First-principles data

## Mg3ZnO4 (space group Imm2, orthorhombic)
PET-OMat-S (machine-learned potential) results
mean lattice thermal conductivity at 300 K: 19.95 W/(m K)
mean lattice thermal conductivity at 300 K with a single isotope of each element: 20.57 W/(m K)